formula  space group  functional  exfoliation energy excluding the vdW contribution [meV Å⁻²]
orthorhombic palladium diselenide  Pbca  r2SCAN+rVV10  9.4